First-principles data

[rev-vdW-DF2] Ge2BiSbS5 (R3m): mean atomic volume = 23.5 Å^3/atom
[PBE+U] BClEuF₄ (Pmn2₁): lattice constant a = 5.164 Å, unit cell dimension b = 9.034 Å, unit-cell edge length c = 4.595 Å